Task: estimate the hybrid DFT (HSE06) result for monoclinic zirconium oxide (three-coordinate oxygen site).
Answer: d(O–O) to the nearest O 2.54 Å, 2nd shortest O–O distance from this O site 2.57 Å and O–O bond-stretching force constant k (2nd closest O atom) 4.8 eV/Å²